DFT results

We ran DFT-PBEsol on HfTaSi2 [#65] and found that its density of states within about 0.2 eV of the Fermi level is 0.497 states/eV per atom and its mean Fermi velocity is 5.252 10⁵ m/s. When AlB3P4 [P-43m] (+1.5% uniaxial strain along [111], other dimensions held) is calculated with B3PW91, the theoretical band gap is 2.20 eV. When AlSc2N3 [Immm] (+0.5% uniaxial strain along [001]) is calculated with DFT-PBE, the lattice constant a is 3.084 Å, the lattice constant b is 4.458 Å, the lattice constant c is 9.283 Å, the density is 4.135 g/cm³, the mean distance to the nearest neighbour is 2.146 Å and the shortest distance from Sc to its first shell of neighbours is 2.180 Å. We ran DFT-PBEsol on HfTiO4 [P21] (remark: doubtful) and found that its hole mass (harmonic mean over directions) is 2.738 m_e.